first transition state in the aqueous cleavage of the Hf-N bond of HfF3-NHHf(OH)3 (a cluster model of the oxidised surface of a nitride of Hf) by HF2⁻, 3 further explicit waters, etchant at 1 mol/L, a path on which the metal first binds the new group; at this point: Hf-F forms | B3LYP-D4/C-PCM | Hf-N distance (bond to the leaving group): 2.258 Å | magnitude of the imaginary frequency: 61 cm-1 | Hf-F distance (forming bond): 3.398 Å | angle between the forming bond and the bond to the leaving group: 82 degrees
transition state of the gas-phase ligand exchange Hf(N(CH3)2)3Cp + SiH2Cl2 → Hf(N(CH3)2)2CpCl + SiH2ClN(CH3)2, S = 0 pathway | ωB97X-D3(BJ) | Hf-N distance (breaking bond): 2.53 Å | Hf-N Mayer bond order (breaking bond): 0.24 | Si-Cl distance (breaking bond): 2.20 Å | Si-Cl Mayer bond order (breaking bond): 0.85 | Hf-Cl distance (forming bond): 2.79 Å | Hf-Cl Mayer bond order (forming bond): 0.37